First-principles data

pyrite-type lead dioxide (+1% biaxial strain in the (001) plane) was studied in MACE-MPA-0 (machine-learned potential), where its energy relative to the unstrained cell equals 1.779 meV/atom and its mean in-plane stress, positive in tension equals 2.075 GPa.